DFT results

Q: What does r²SCAN give for a Si vacancy defect near the (001) Si/Si2N2O interface (depth 5.0 Å in Si (interface 2), site coordinated by 4 Si) (remark: one site in one model; shallow levels aren't counted; a nearby site is lower; a lower state of another sort isn't counted)?
A: The stable charge with the Fermi level at the VBM of Si is 0.00 e and the stable charge with the Fermi level at the CBM of Si is -1 e.

Task: estimate the ωB97M-V/C-PCM//B3LYP-D4 result for the aqueous cleavage of the Sn-N bond of SnF3-NHSn(OH)3 (a cluster model of the oxidised surface of a nitride of Sn) by HCl (3 further explicit waters, etchant at 1 mol/L, its parts already together, a path on which the metal first binds the new group) (remark: this method missed its lab check; the change with temperature is unreliable; rough, as its top isn't a saddle; the metal has fewer neighbors than in many solids, so may react far more easily than its film; the metal may hold too few waters; ωB97M-V's barriers on metals are below measured ones; forms with a further bridge, which can be much lower, were left out).
Answer: log10 of the Eyring rate per bond in s⁻¹ (80 °C, 1 mol/L of preassociated etchant) -2.4

Q: What does r2SCAN+rVV10 give for monolayer puckered SnSe (free-standing) containing Si_Sn (remark: not checked against measurements)?
A: The formation energy when neutral (from diamond-structure Si and α-Sn) is 1.06 eV.

Q: What does r2SCAN+rVV10 give for a bilayer of H-MoSTe (S-Mo-Te from the bottom) on H-MoSTe (Te-Mo-S from the bottom) in AbA BcB stacking (stacking notation starts at the bottom, capitals mark anions) (remark: not checked against measurements)?
A: The valence band maximum relative to the vacuum above (at Γ) is -3.861 eV, the share of the valence band maximum on layer 1 from the bottom is 47 %, the share of the valence band maximum on layer 2 from the bottom is 53 %, the conduction band minimum relative to the vacuum above (at K) is -3.517 eV, the share of the conduction band minimum on layer 1 from the bottom is 100 % and the share of the conduction band minimum on layer 2 from the bottom is 0.00 %.

Q: What does optB88-vdW//rev-vdW-DF2 give for CH2NH2* → CHNH2* + H*, Al/Cu-terminated θ-CuAl2(101) (remark: the same calculation in rev-vdW-DF2 missed its lab check)?
A: The activation barrier from the adsorbed reactant is 1.39 eV.

Task: estimate the HSE06 result for Al-site Ir in wurtzite AlN (space group P63mc) (charge +1, spin 1/2, about C1 symmetry, nucleus: N with 3 Al at 1.87 to 1.92 Å and 1 Ir at 1.97 Å, 1.97 Å from the atom with the most spin).
Answer: isotropic ¹⁴N hyperfine coupling a 10.0 MHz, axial ¹⁴N hyperfine coupling b (A∥ = a + 2b) 6.54 MHz, net spin on the atom (in its Voronoi cell) 0.116 electrons, net s spin on the atom (in its PAW sphere) 0.004 electrons and net p spin on the atom (in its PAW sphere) 0.066 electrons

Q: What does HSE06 give for an O vacancy with added 2 H near the interface of SiO2 on Si(001) (model 2) (0.2 angstroms inside the SiO2 (amorphous) from interface 1) (remark: one site in one model; one charge is only metastable; this method missed its lab check)?
A: The transition level above valence band of Si (+2/+1) is -0.35 eV, the transition level above valence band of Si (+2/0) is -1.01 eV and the transition level above valence band of Si (+1/0) is -1.67 eV.

Q: What does B3LYP-D4/C-PCM with no outer waters give for [Y(C6H4O2)(OH)(H2O)5] dissolved in water (dodecahedral, singlet, ligand bound by 2 phenolic O; ligand, in any protonation state: catecholate)?
A: The O-H bond length of the most positive H is 0.970 Å, the zero-point energy is 569.5 kJ/mol and the coordination number of Y is 8.

Task: estimate the harmonic transition-state theory on rev-vdW-DF2 result for the reaction Al(Me-amd)I* → Al(Me-amd)* + I* on Al/Cu-terminated η2-CuAl(001) (axes b < c < a) (Me-amd: N,N'-dimethylacetamidinate) (remark: this method missed its lab check on barriers; the saddle has no imaginary mode on a rigid slab).
Answer: log10 of the forward rate constant in s⁻¹ (200 °C) 6.6, log10 of the forward rate constant in s⁻¹ (300 °C) 7.7, log10 of the forward rate constant in s⁻¹ (400 °C) 8.4 and log10 of the backward rate constant in s⁻¹ (300 °C, per site at unit coverages) 12.2

Q: What does detailed balance with unit sticking on rev-vdW-DF2 give for TaH3Cp2 adsorbed on N-terminated ε-TaN(10-11) (remark: this method missed its lab check on binding energies; an adsorbate's ring lies on the surface, and has nearly left its metal)?
A: The log10 of the desorption rate constant in s⁻¹ (200 °C) is -19.1, the log10 of the desorption rate constant in s⁻¹ (300 °C) is -12.5 and the log10 of the desorption rate constant in s⁻¹ (400 °C) is -8.0.

Task: estimate the r²SCAN result for diffusion of interstitial Mn in V2N (space group P-31m) (remark: not checked against measurements; a lower path may be missing).
Answer: migration barrier (within the (001) plane) 1.37 eV, upper bound on the migration barrier (in all three dimensions) 1.73 eV and solution energy at the highest saddle (against bulk Mn) 5.54 eV

Task: estimate the PBEsol + transition-state theory with r2SCAN vibrations result for the Si adatom on Si/W-terminated C11b WSi2(110) (ideal cut) (remark: the same calculation in r2SCAN missed its lab check on pure metals' adatoms; this ideal face wouldn't be stable in equilibrium).
Answer: log10 of the defect's own diffusion coefficient in cm²/s at 300 °C (across [-110]) -7.1

Q: What does HSE06 on r2SCAN geometries give for a Zn atom (neighbours O at 2.03, 2.03, 2.05, 2.06 and 2.11 Å; nearest metal Ga at 2.77 Å; 2.63 Å from the defect) at interstitial H (charge +1; as a hydroxyl; nearest metals Ga at 2.4 Å, Zn at 2.5 Å, Zn at 2.6 Å, Ga at 2.7 Å and Ga at 3.0 Å) in amorphous Ga-Zn-O with Ga:Zn = 2:1 (remark: such values missed their lab check; a learned potential made the glass; includes a lasting rearrangement of the glass)?
A: The quadrupole coupling C_Q of ⁶⁷Zn is 21.6 MHz and the field-gradient asymmetry η is 0.32.

Task: estimate the r2SCAN + harmonic transition-state theory result for a near-interface Si dangling bond with three O back-bonds at SiO2/Si-strained Si0.5Ge0.5(001) (3.6 Å into the amorphous SiO2 from interface 2, total charge 0, reaction: Si-H + NH3 → Si-NH2 + H2) (remark: one path at one site in one model; the reactants have a lower arrangement; only H's modes are counted; no tunnelling; not checked against measurements).
Answer: kinetic isotope effect on the forward rate, hydrogen over deuterium (at 125 °C) 4.9 and kinetic isotope effect on the forward rate, hydrogen over deuterium (at 400 °C) 2.7

Task: estimate the HSE06 result for a pair made of Y-site Zr and Y-site Ca in C-type Y2O3 (charge +1, spin 1/2, on the Y site with 6 O at a mean 2.28 Å and the Y site with 6 O at a mean 2.28 Å, about C1 symmetry, nucleus: Zr with 6 O at 2.07 to 2.22 Å, part of the defect, 5.59 Å from the atom with the most spin) (remark: the isotropic part is numerically unsure by about 3 MHz; the isotropic part lacks core polarization).
Answer: isotropic ⁹¹Zr hyperfine coupling a 0.04 MHz

Task: estimate the PBEsol ΔSCF on r2SCAN+rVV10 geometries result for a C atom (bonded to 3 H and C; 2.0 Å above the adsorbate-free surface's top heavy atom; one of 7 alike) of intact adsorbed Ti(OiPr)4 on beta-Si3N4 (0001) (clean surface) (adsorbate coverage of 0.67 per nm²) (remark: not checked against measurements; the surface is metastable, as it has a lower form).
Answer: core-level C 1s binding-energy shift (relative to C bonded to 3 H and C in gaseous Ti(OiPr)4) 0.32 eV

Task: estimate the r2SCAN-D4//ωB97X-D3(BJ) result for gaseous MoCl3F (remark: the singlet is spin-contaminated, so the true gap may be twice this).
Answer: energy of the singlet relative to the triplet 42.9 kJ/mol

Task: estimate the rev-vdW-DF2 result for an ordered monolayer of the phosphonic acid C6H7O3P (R-PO(OH)2 → RPO3H* + ½ H2, R = phenyl) on bare WC(0001), ending in W (coverage 4.55 molecules nm⁻², 2 per surface cell) (remark: this kind of calculation missed its lab check; such changes were mostly too negative).
Answer: change in work function on coating -2.93 eV

Q: What does HSE06 give for a pair made of O-site N and In-site Ga in bixbyite In2O3 (most favourable atomic arrangement for each defect charge) (remark: not checked against measurements)?
A: The change in formation energy at a hydrostatic volume change of -1.5% (charge +1, Fermi level at the valence band top) is -71 meV, the change in formation energy at a hydrostatic volume change of +1.5% (charge +1, Fermi level at the valence band top) is 62 meV, the change in formation energy at -2% biaxial strain in the (001) plane in the most favourable orientation (charge +1, Fermi level at the valence band top) is -291 meV, the change in formation energy at +2% biaxial strain in the (001) plane in the most favourable orientation (charge +1, Fermi level at the valence band top) is -31 meV, the change in formation energy at -1% strain under uniaxial stress along [110] in the most favourable orientation (charge +1, Fermi level at the valence band top) is -94 meV and the change in formation energy at +1% strain under uniaxial stress along [110] in the most favourable orientation (charge +1, Fermi level at the valence band top) is -70 meV.

Q: What does HSE06 ΔSCF on r2SCAN geometries give for an In atom (with a share of the trapped electrons; neighbours O at 2.11, 2.21, 2.27 and 2.52 Å; nearest metal In at 2.86 Å; 1.65 Å from the defect) at an O vacancy (charge 0; the missing O was bonded to 3 In and 1 Zn; nearest metals In at 1.6 Å, Zn at 1.8 Å, In at 2.0 Å, In at 2.9 Å and In at 3.7 Å) in amorphous In-Zn oxide (In:Zn = 2:1) (remark: not checked against measurements; a learned potential made the glass; includes a lasting rearrangement of the glass)?
A: The core-level In 3d binding-energy shift (relative to its element's mean in the defect-free film) is -0.09 eV.

Q: What does optB88-vdW//rev-vdW-DF2 give for C–O bond scission in CO* to give C* and O* on Ru(0001) at a precoverage of 11.8 F/nm² (slab area 1.02 × 10⁻¹⁴ cm² per cell) (remark: the same calculation in rev-vdW-DF2 missed its lab check on clean surfaces' barriers; the barrier may be far too high, as the path may not begin at the reactant's lowest pose)?
A: The activation barrier from the adsorbed reactant is 3.78 eV, the reverse activation barrier from the separately adsorbed products is 1.89 eV, the energy of the transition state relative to the gas-phase reactant is 2.36 eV and the energy of the transition state less that on the clean surface, both relative to the gas is 2.22 eV.

Q: What does PBEsol ΔSCF on HSE06 geometries give for an N atom (bonded to 3 Si at 1.69 to 1.75 Å; 4.0 Å from the defect's centre; 0.4 Å into the amorphous Si4O5N2 from the interface) at a regular Si-Si bond with added 2 H (charge 0; 1.0 Å into the Si from the interface) in a stack of Si4O5N2 layer on the (001) surface of silicon (remark: atoms' shifts narrowly missed their lab check; one small model of the interface; a bond of the stack has broken)?
A: The core-level N 1s binding-energy shift (relative to the mean line inside the amorphous Si4O5N2 without the defect) is -0.85 eV, the initial-state part of the N 1s shift (relative to the mean line inside the amorphous Si4O5N2 without the defect) is -0.31 eV and the final-state (screening) part of the N 1s shift (relative to the mean line inside the amorphous Si4O5N2 without the defect) is -0.54 eV.

Q: What does r2SCAN+rVV10 give for BaZrO3 (perovskite, 8 f.u.) with Ta-for-Zr substitution (×2) and Ba vacancy (×1) (most stable configuration found, cell and ions fully relaxed, R-3m symmetry) (remark: not checked against measurements)?
A: The mean bond length of Ba is 2.918 Å, the shortest bond of Ba is 2.808 Å, the effective coordination number of Ba is 11.9, the largest displacement of Ba from its ideal site is 0.00 Å, the mean bond length of Zr is 2.097 Å and the shortest bond of Zr is 2.057 Å.

Q: What does LAK on r2SCAN geometries give for an O atom (bonded to 1 In and 2 Ga; 2.50 Å from the defect) at an O vacancy (charge +2; the missing O was bonded to 3 Ga; nearest metals Ga at 1.8 Å, Ga at 2.1 Å, Ga at 2.8 Å, In at 3.1 Å and Ga at 3.5 Å) in amorphous In-Ga oxide (In:Ga = 1:2) (remark: such values missed their lab check; a learned potential made the glass)?
A: The quadrupole coupling C_Q of ¹⁷O is 3.47 MHz.

Task: estimate the r2SCAN+rVV10//rev-vdW-DF2 result for CCHCHCHC* → CCHCHCC* + H* on D0₂₃-ZrAl3(110), Al-terminated (remark: the same calculation in rev-vdW-DF2 missed its lab check).
Answer: activation barrier from the adsorbed reactant 1.13 eV

Q: What does r2SCAN+rVV10 give for InMe3 adsorbed on GaN(10-10), with one OH on each top Ga and one H on each top N (molecularly adsorbed at 1.01 per nm²) (remark: at best metastable, as a reacted form is lower in r2SCAN+rVV10)?
A: The shortest bond from adsorbate In to surface O is 2.30 Å and the largest change in In-C bond length on adsorption is 0.041 Å.

Q: What does r²SCAN give for a Ga atom (neighbours O at 1.82, 1.86, 1.87 and 1.91 Å; nearest metal In at 3.16 Å; 2.28 Å from the defect) at an O vacancy (charge +2; the missing O was bonded to 2 Ga and 1 Zn; nearest metals Zn at 2.0 Å, Ga at 2.3 Å, Ga at 2.6 Å, In at 3.0 Å and Ga at 3.7 Å) in amorphous oxide with a metal composition of In:Ga:Zn = 1:4:1 (remark: not checked against measurements; a learned potential made the glass; includes a lasting rearrangement of the glass; without the cell's charged background, about 0.2 eV higher per unit of positive charge; with the core hole its sign may differ)?
A: The initial-state Ga 1s binding-energy shift (relative to its element's mean in the defect-free film) is -0.28 eV and the initial-state Ga 1s binding-energy shift (relative to the same atom without the defect) is 0.22 eV.

Q: What does ωB97M-V//ωB97X-D3(BJ) give for the silylation channel of the gas-phase SnCl2 + SiH2Cl2 reaction leading to Sn(SiHCl2)Cl + HCl (remark: not checked against measurements)?
A: The reaction enthalpy at 298 K is 129.7 kJ/mol, the Gibbs energy of reaction at 100 °C and 1 bar is 133.6 kJ/mol, the Gibbs energy of reaction at 200 °C and 1 bar is 135.4 kJ/mol, the Gibbs energy of reaction at 300 °C and 1 bar is 137.3 kJ/mol and the Gibbs energy of reaction at 400 °C and 1 bar is 139.2 kJ/mol.

Task: estimate the HSE06 ΔSCF result for an O atom (bonded to 2 Si at 1.67 to 1.68 Å and 1 Hf at 2.38 Å; 2.6 Å from the defect's centre; 1.5 Å into the amorphous SiO2 from the interface) at interstitial H (charge -1; 1.8 Å into the amorphous SiO2 from the interface) in a stack of bilayer of a-HfO2 on top of a-SiO2 (remark: atoms' shifts narrowly missed their lab check; one small model of the interface; includes this model's interface dipole).
Answer: core-level O 1s binding-energy shift (relative to the mean line inside the amorphous HfO2 without the defect) 1.56 eV

Q: What does transition-state theory with Eckart tunneling on PW6B95-D3(BJ)//ωB97X-D3(BJ) give for the exchange reaction RhF6(g) + Zn(C2H5)2(g) → Rh(C2H5)F5(g) + Zn(C2H5)F(g) (remark: not checked against measurements; in ωB97M-V at 300 °C it's limited by collisions, so only an upper bound; overstated, as the saddle lies below the reactants; the pair may be trapped as a complex; another path may be far faster)?
A: The log10 of the rate constant in cm³ molecule⁻¹ s⁻¹ (100 °C, high-pressure limit) is -9.6, the log10 of the rate constant in cm³ molecule⁻¹ s⁻¹ (200 °C, high-pressure limit) is -9.6, the log10 of the rate constant in cm³ molecule⁻¹ s⁻¹ (300 °C, high-pressure limit) is -9.5 and the log10 of the rate constant in cm³ molecule⁻¹ s⁻¹ (400 °C, high-pressure limit) is -9.5.

Q: What does HSE06 on r2SCAN geometries give for a Zn atom (neighbours O at 1.90, 2.01 and 2.03 Å; H at 1.57 Å; nearest metal Zn at 2.79 Å; 1.57 Å from the defect) at an O vacancy with one H 3.2 Å away (charge -1; as H on metal; the missing O was bonded to 1 In, 1 Ga and 2 Zn; the metals nearest to the vacant site are Ga at 1.5 Å, In at 1.9 Å, Zn at 2.2 Å, In at 3.0 Å and In at 3.6 Å) in amorphous In-Ga-Zn oxide (In:Ga:Zn = 2:1:2) (remark: such values missed their lab check; a learned potential made the glass; metals trap two of the electrons, and in HSE06 such forms are almost never as stable as charge +1)?
A: The quadrupole coupling C_Q of ⁶⁷Zn is 30.0 MHz and the field-gradient asymmetry η is 0.15.

Q: What does RPBE//rev-vdW-DF2 give for the surface reaction SiH2I2* → SiH2I* + I* on nickel-terminated δ-Ni2Si(100) (axes b < a < c) precovered with 13.4 silicon atoms/nm² (slab area 1.05 × 10⁻¹⁴ cm² per cell) (remark: the surface itself rearranges; the saddle is mainly another motion than the bond's breaking)?
A: The reverse activation barrier from the separately adsorbed products is 1.88 eV and the energy of the transition state relative to the gas-phase reactant is 0.64 eV.